HSE06-D3(BJ)//r2SCAN+rVV10 run on H-covered Si(001)-2×1, strained by +3.0% in its plane, neutral S atom on Si's site, 2.51 nm² cell (remark: r2SCAN+rVV10 missed its lab check; includes a rearrangement of the surface; may include the trapping of the dopant's carrier) finished: energy of the atom in the third layer between the dimer rows relative to the ninth layer = 0.08 eV